Calculated properties

## two parallel MoSi₂N₄ layers sliding from AbBcBbA BcCaCcB to AbBcBbA CaAbAaC registry, at +4% biaxial strain, sites lettered from the bottom, anions in capitals
DFT-LDA results
remark: not checked against measurements
2D elastic stiffness c11 (single layer): 434.7 N/m
2D elastic stiffness c12 (single layer): 99.7 N/m